DFT results

formula	space group	functional	calculated density [g/cm^3]	energy above the lowest-energy combination of other phases [meV atom⁻¹]	cohesive energy per atom [eV per atom]	total DOS at the Fermi energy [per eV per atom]
NaPd4P2	P4/nmm	r2SCAN+rVV10	7.83	59	4.20	0.53